At the r2SCAN+U+rVV10 level, the (010) surface of NH4CoPO4·H2O (space group Pmn21) (ending in 2 H over N, 2 H and O) shows a surface energy of 0.45 J/m2.
At the r2SCAN level, the (0001) face of TiP-type hafnium phosphide (top layer half a plane of P, then Hf) shows a surface energy of 2.19 J/m2.